First-principles data

| Formula | Case | Theory | Remark | Result |
|---|---|---|---|---|
| polar orthorhombic (Pca21) Hf0.5Zr0.5O2 with Mn on 3.12% of the cation sites and compensating vacancies on 1.56% of the O sites | stress-free, one quasi-random Zr16Hf15MnO63 cell | r²SCAN | not checked against measurements | average high-frequency dielectric constant ε_∞ 4.86 |
| H3O⁺-promoted hydrolysis of the Si–Cl bond of SiCl3-Cl in aqueous acid | associative pathway, 3 additional explicit waters, etchant concentration 1 mol/L | r²SCAN-D4/SMD//B3LYP-D4 | this method missed its lab check; probably too high, as the hydronium must stay beside the bond | free energy of the pre-reaction complex with respect to the isolated reactants at 25 °C 46.2 kJ/mol; ΔG of TS1 for Si-O bond formation at 25 °C with respect to the separate reactants 80.3 kJ/mol; free energy of the adduct intermediate relative to the isolated reactants at 25 °C 65.9 kJ/mol; Gibbs energy change from the separated reactants to transition state 2 (Si–Cl bond scission accompanied by 2 hydrogen transfers) at 25 °C 72.0 kJ/mol; Gibbs energy ΔG of the post-reactive complex relative to the reactants at infinite separation (25 °C) 16.4 kJ/mol |